{"formula": "Fe-Co-Ni compound FeCoNi", "sg": "Imm2, orthorhombic", "case": "+1% uniaxial strain along [010], other dimensions held", "xc": "EAM (force field)", "energy relative to the unstrained structure [meV/atom]": 0.682, "uniaxial stress σ (positive in tension) [GPa]": 1.923}
{"formula": "Li1 S1 Sc1 Te1", "sg": "Pmm2, orthorhombic", "xc": "r²SCAN0", "remark": "doubtful: the step to a band edge, which was taken from another method's bands, may not hold here", "calculated energy band gap [eV]": 1.52}
{"formula": "Li-La-Cd compound Li₂LaCd", "sg": "Fm-3m, cubic", "case": "on the lattice of Li2LaIn", "xc": "MACE-MPA-0 (machine-learned potential)", "modulus of rigidity (Hill average) [GPa]": 11.97, "aggregate Young's modulus Y (VRH) [GPa]": 31.97, "C11 [GPa]": 49.42, "C12 [GPa]": 23.94, "C44 [GPa]": 11.48, "Poisson's ratio (Voigt–Reuss–Hill average)": 0.336}
{"formula": "HfNb2CN2", "sg": "P3m1", "xc": "DFT (r2SCAN)", "cell volume per atom [Å^3/atom]": 11.2}
{"formula": "NaSr2LaTi4O12", "sg": "P-42m", "case": "+1.6% biaxial strain in the (001) plane", "xc": "revPBE+U", "cell volume per atom [Å^3/atom]": 12.6}
{"formula": "S3 Se3 Sn2 Ti1", "sg": "P3m1, trigonal", "case": "-0.75% biaxial strain in the (0001) plane", "xc": "PET-OMat-S+D3(BJ) (machine-learned potential)", "energy relative to the unstrained structure [meV/atom]": 1.042, "average in-plane stress (σxx + σyy)/2 (tensile > 0) [GPa]": -0.974}
{"formula": "Ti3CN2", "sg": "P21/m", "case": "-3% biaxial strain in the (001) plane", "xc": "DFT-PBE", "calculated energy band gap [eV]": 0.00}
{"formula": "Ag-Pd-Sn compound Ag₂PdSn", "sg": "P3m1, trigonal", "xc": "DFT (LDA)", "remark": "doubtful", "average DOS within approximately ±0.2 eV of the Fermi level [states/eV per atom]": 0.392}
{"formula": "O6 Si2 Ti1", "sg": "C2, monoclinic", "xc": "DFT-PBE", "shortest center-to-vertex distance in the Ti coordination polyhedron [Å]": 1.813, "longest center-to-vertex distance in the Ti coordination polyhedron [Å]": 1.816}
{"formula": "Na1 P1 Se1 Te1", "sg": "P3m1, trigonal", "case": "at 1.5 GPa", "xc": "DFT-PBEsol", "remark": "doubtful: the gap is so narrow that the bands may be crossed or inverted", "calculated minimum direct energy gap [eV]": 0.140}
{"formula": "Y3CuAg2Mg3", "sg": "Amm2", "xc": "PET-OMAD-S (machine-learned potential)", "cell volume per atom [Å^3/atom]": 21.9}
{"formula": "silver gallate (AgGaO₂)", "sg": "P3m1, trigonal", "xc": "MACE-MPA-0 (machine-learned potential)", "C11 [GPa]": 82.84, "C12 [GPa]": 97.73, "C13 [GPa]": 71.55, "C33 [GPa]": 203.4, "C44 [GPa]": 6.27}